Computed values

compound	case	functional	remark	core-level Te 3d binding-energy shift (relative to the perfect crystal) [eV]	initial-state part of the Te 3d shift (relative to the perfect crystal) [eV]	final-state (screening) part of the Te 3d shift (relative to the perfect crystal) [eV]
cadmium telluride	As incorporated on the Te sublattice (As_Te), charge -1, atom: Te with 4 Cd at 2.82 to 2.89 Å, 4.6 Å from the defect	r2SCAN ΔSCF	such values missed their lab check, which had only other elements	-0.31	-0.30	-0.01